Crystal  Symmetry  System  Functional  Result
BaCaGe  P4/nmm  temperature: 600 K  DFT (r2SCAN)  κ$_L$,a 1.0 W m⁻¹ K⁻¹; b-axis lattice thermal conductivity 1.0 W m⁻¹ K⁻¹; c-axis lattice thermal conductivity 0.54 W m⁻¹ K⁻¹
BaCaSi  P4/nmm  -  HSE06 with spin–orbit coupling  undoped a-axis Seebeck coefficient at room temperature -566 μV K⁻¹; undoped a-axis Seebeck coefficient at 600 K -292 μV K⁻¹; undoped a-axis Seebeck coefficient at 900 K -207 μV K⁻¹; undoped c-axis Seebeck coefficient at room temperature -358 μV K⁻¹; undoped c-axis Seebeck coefficient at 600 K -144 μV K⁻¹; undoped c-axis Seebeck coefficient at 900 K 9 μV K⁻¹
LiNbF$_6$  R$\bar{3}$  -  DFT (r2SCAN)  Li RMS displacement per axis at 298 K 0.142 Å; Nb RMS displacement per axis at 298 K 0.106 Å; F RMS displacement per axis at 298 K 0.148 Å
pyrite-type CdSe$_2$  Pa$\bar{3}$  -  r2SCAN+rVV10  minimum Se–Se interatomic distance 2.37 Å; shortest Cd–Se bond length 2.81 Å